Computed values

According to PBEsol, CSi₇ (No. 156) has a ΘD (elastic) of 620.8 K.
According to PBEsol, 2H-AlN (at 3 GPa) has a ΘD (elastic) of 915.6 K. In the lab, AlN (P63mc) at ambient pressure shows a Debye temperature of 1150 K (298 K).
According to PBEsol, AlBN₂ (No. 115) has a ΘD (elastic) of 1206 K.
At the AM05 level, Pt (Fm-3m) shows a ΘD (elastic) of 244.1 K. Experimentally, it has a Debye temperature of 225 K (average value).